{"formula": "Ca₂OI₂", "sg": "Cmmm, orthorhombic", "xc": "GGA-PBEsol", "atomic volume [Å3/atom]": 27.2}